Calculated properties

Compound	Space group	System	Functional	Remark	Surface energy γ [J m-2]
Nb5 Ta2 (110)	I4/mmm, tetragonal	slab thickness = 9.3 Å	DFT-PBEsol	-	2.38
wolframite-type magnesium molybdate (001)	-	slab thickness = 9.8 Å	DFT-r2SCAN	-	0.94
C1 Cr3 N1 (110)	Cmcm, orthorhombic	slab thickness = 5.3 Å	HISS	doubtful: it includes the strain energy of another functional's geometry	2.36
Pd2 W1 (100)	Immm, orthorhombic	slab thickness = 5.5 Å	DFT (LDA)	doubtful: it includes the strain energy of another functional's geometry	2.74
Sc4CoPd2Zn	R-3m	(10-10) surface, 6.6 Å film	DFT-PBEsol	-	1.60
N2 Y1 Zr1 (110)	P4/mmm, tetragonal	slab thickness = 9.4 Å	DFT-r2SCAN	-	1.23
Al1 Fe2 Ti3 (101)	P4/mmm, tetragonal	slab thickness = 8.3 Å	DFT-r2SCAN	-	2.45
Ca3 Zn1 (100)	Pnma, orthorhombic	slab thickness = 3.9 Å	DFT-HSE06	doubtful: it includes the strain energy of another functional's geometry	0.55
perovskite erbium chromite (100)	-	slab thickness = 5.5 Å	SCAN+rVV10	doubtful: it includes the strain energy of another functional's geometry	2.03
Ir1 Zn8 (100)	I4/mmm, tetragonal	slab thickness = 4.1 Å	DFT-PBEsol	-	1.10
As2 Hg1 K2 Na2 (112̄0)	R3̄m, rhombohedral	slab thickness = 8.0 Å	DFT-PBEsol	-	0.29
Na2 O3 U1 (010)	C2/m, monoclinic	slab thickness = 10.2 Å	CHGNet 0.3.0 (machine-learned potential)	-	0.81